At the LDA level, S₃Sb₄ (R-3m, rhombohedral) shows a density of states within about 0.4 eV of the Fermi level of 0.112 states/eV per atom.
At the MS-PBEl level, MnTe (F-43m, cubic) (+1.5% biaxial strain in the (111) plane) shows a largest spin moment on one atom of 4.458 μB. In the lab, unstrained MnTe (NiAs type, P63/mmc) shows an ordered moment of 5 μB (for Mn).
According to PET-OMat-S (machine-learned potential), AlAs₄Ga₅Sb₂ (P3m1, trigonal) has a bulk modulus of 54 GPa.
According to rev-vdW-DF2, Hf₂S₄Te₂Zr (P-3m1, trigonal) has a formation energy of -1.41 eV per atom.